Calculated properties

formula & symmetry & system & method & remark & result \\
\hline
FePt2Au & - & film with its surfaces parallel to the (11-20) planes, thickness of about 8 Å, with substitution of the outermost Au by Li & DFT-HSE06 & - & total magnetic moment per atom 1.0 Bohr magnetons per atom \\
VPt (101) & P4/mmm & film 11.0 angstroms in thickness & DFT-HSE06 & - & calculated bandgap energy 0.0 eV \\
CsSrBiBr6 & P312 & - & DFT-HSE06 & - & a-axis length 7.759 Å; lattice constant c 7.937 Å \\
ordered Mg0.4Cd0.6Se0.2Te0.8 (11-20) & R3m & film 6.8 angstroms in thickness & DFT-PBEsol & - & VBM depth below vacuum 5.5 eV \\
Sr2RhGa6 & - & film with its surfaces parallel to the (10-10) planes, ~10 Å thick, indexed on the ordered crystal's axes, outermost Ga replaced by Sn & EV93 & - & E_vac − EF 2.8 eV \\
EuBi2O4Cl & P4/mmm & neutral Eu vacancy, 32-atom cell & DFT-HSE06 & doubtful: the run may have ended in a false, metastable or unconverged electronic or spin state & electronic DOS in a window of about ±0.4 eV centered on the Fermi energy 0.210 states/eV per atom; DOS spin polarization near EF 70.19 % \\
ordered In0.5Ga0.5As0.375Sb0.625 & Pmm2 & - & WC & - & calculated occupied-unoccupied gap 0.000 eV \\
Sc2OS2 & P4/nmm & - & rev-vdW-DF2 & - & average volume per atom 17 Å^3/atom \\
CaMg8Cu4 & C2/m & neutral H interstitial defect (H_i), 26-atom simulation cell, with respect to the elemental phases & DFT-PBEsol & - & formation energy E_f -0.4 eV \\
Co7Pd2Ni & P3m1 & - & EAM (force field) & - & C44 52.45 GPa; ν (Hill average) 0.352 \\
Ir5AuZn6 & Immm & - & r2SCAN+SOC & - & electronic DOS in a window of about ±0.4 eV centered on the Fermi energy 0.498 states/eV per atom \\
Mg2OsRuO8 & P2 & - & vdW-DF2 & doubtful: it includes the strain energy of another functional's geometry & ΔH_mix relative to MgRuO4 (P2/c) and MgOsO4 (P2/c) -33.01 meV per atom \\